Formula; Space group; System; Theory; Ir off-site displacement Δr [Å]
3C-CSi; F-43m; Ir_C, in the q = +1 charge state; r2SCAN meta-GGA; 0.00